formula  system  method  remark  C_Q (e²qQ/h) of ¹¹⁵In [MHz]  quadrupole asymmetry parameter η
InGaZnO<sub>4</sub> with an amorphous structure  In atom (bonded to 5 O; 3.88 Å from the defect) at interstitial H (charge -1; as H on metal; nearest metals Ga at 1.6 Å, Zn at 1.8 Å, Zn at 2.9 Å, Ga at 3.1 Å and Zn at 3.5 Å)  DFT (r2SCAN)  such values missed their lab check, which had only other elements; a learned potential made the glass; usually not the lowest form at this charge; includes a lasting rearrangement of the glass  249  0.75